Computed values

GGA-PBE run on monoclinic HfO2 (space group P21/c), (001) surface, 7.9 Å film finished: electron affinity (EA) = 2.88 eV [experiment: HfO2 (phase not stated): electron affinity 2.7 eV]